Ta2O3Cl3 (Cmmm, No. 65), gap: HSE06, wavelength: 605, thickness: 500 by r2SCAN with independent particles and HSE06's gap => absorption coefficient at 605 nm 0.40 per μm, limiting solar efficiency of a film 500 nm thick 1.4 %, electronic permittivity by independent particles 3.78